methylated a-SiO₂ representing SiOCH, with surface densities of 2.8 nm⁻² for Si-CH₃ and 1.4 nm⁻² for OH, reaction O-H* + AlCl3 → O-AlCl2* + HCl at a full inhibitor layer of (dimethylamino)trimethylsilane (bound by SiMe3(NMe2) + H* → SiC3H9* + C2H7N; 0.7 per nm²), 1.45 nm² supercell, gas pressure 10 Pa by transition-state theory on ωB97M-V//r2SCAN+rVV10 (remark: not checked against measurements; from a constrained structure, not a true saddle; one patch of a glass that a learned potential made; the slab may have a lower form; with estimated vibrations) → log10 of the forward rate constant from the adsorbed state (s⁻¹) at 250 °C -4.1